Within DFT-PBEsol, ordered Ta0.25Nb0.75N (Cm, No. 8) is found to have a V/N of 10.4 Å³ per atom.